r2SCAN gives SrLaRh₅As₂ in P4/mmm a states at the Fermi level of 0.45 per eV per atom. HSE06 predicts that NaLiPuO₃ in P2₁/m has a calculated least direct gap of 2.83 eV. r²SCAN+rVV10 predicts that CdBi₂ in C2/m has an absorption of a small sphere in water (400 to 700 nm) of 9.5 μm²/μm³ and an absorption of a small sphere in water (700 to 1350 nm) of 2.3 μm²/μm³. r2SCAN predicts that MoRhPt in Imm2 has a permittivity at 633 nm (ε1) of 2.5 and a permittivity at 633 nm (ε2) of 47. r2SCAN predicts that RhGeSe in P2₁ has a calculated band gap of 0.39 eV. r2SCAN predicts that lukkulaisvaaraite (Ag₂Pd₁₄Te₉) has an energy of formation of -0.33 eV per atom. r2SCAN predicts that YCu₃Pt₄O₁₂ in Im3̄ has a net moment of 0.11 μB per atom. HSE06 predicts that LiBa2AsO in P21/m has a calculated least direct gap of 1.64 eV and a calculated band gap with spin-orbit coupling of 1.61 eV. r2SCAN predicts that Ca₆RuN₅ in Cmcm has a mean Bader basin volume (Ca) of 13.8 Å³, a mean Bader basin volume (Ru) of 25.3 Å³ and a mean Bader basin volume (N) of 20.3 Å³. r²SCAN+rVV10 predicts that K₃ScTe₃ in C2/m has an energy above hull of 38 meV/atom, a cohesive energy of 3.40 eV/atom, a density of 3.16 g/cm³ and a formation energy with spin-orbit coupling of -1.321 eV/atom. r2SCAN predicts that Pt12AgSn3 in P4/mmm has an electrons per atom (filled shells, Sn 5p) of 2.5 and a band centre from the Fermi level (filled shells, Sn 5p) of -5.24 eV. r²SCAN+rVV10 gives C₁₃H₁₄BrNO₂S₂ in P1̄ an energy of formation of -0.07 eV per atom. r2SCAN predicts that Ca2Ga3Al in Cm has a calculated band gap of 0.00 eV. r²SCAN+rVV10 gives tetragonal SnO an elastic constant (C11) of 111 GPa, an elastic constant (C12) of 97.3 GPa, an elastic constant (C13) of 15.8 GPa, an elastic constant (C33) of 39.7 GPa, an elastic constant (C44) of 32.3 GPa and an elastic constant (C66) of 93.5 GPa. r2SCAN gives SrPd₉Ga₃ in C2/m a volume of 16.2 Å³ per atom. r2SCAN gives Mn₂Pd₅Sn in Pbam a states at Fermi level with spin-orbit coupling of 0.20 per eV per atom. r²SCAN+rVV10 gives CsTlSiSeS₂ in C2/m a field gradient Vzz (Cs) of 3.18 ×10²¹ V/m², a field gradient's asymmetry (Cs) of 0.03, a quadrupole coupling size (Cs) of 0.264 MHz, a highest NQR line (Cs) of 0.057 MHz, a field gradient Vzz (Tl) of -11.6 ×10²¹ V/m² and a field gradient's asymmetry (Tl) of 0.31. r2SCAN predicts that ScMg₂CBi in P4/mmm has a states at the Fermi level of 0.092 per eV per atom. HSE06 gives Ba₂LaNbO₆ in Pn3̄ a calculated least direct gap of 4.57 eV and a calculated band gap with spin-orbit coupling of 4.57 eV. r2SCAN gives Mg5Pd6Sn in Cmmm a calculated band gap with spin-orbit coupling of 0.00 eV. r2SCAN gives ZrGaAl in Pnma a bulk modulus of 119 GPa. r2SCAN predicts that NbPd6In in P4/mmm has an interband ε2 (0.5 eV) of 16, an interband ε2 (0.75 eV) of 37, an interband ε2 (1 eV) of 55, an interband ε2 (1.25 eV) of 47, an interband ε2 (1.5 eV) of 51 and an interband ε2 (2 eV) of 42. r2SCAN gives RuPd4 in I4/m a volume of 14.8 Å³ per atom. HSE06 predicts that Ruddlesden-Popper Ba₂RuO₄ has a calculated gap of one spin of 1.07 eV.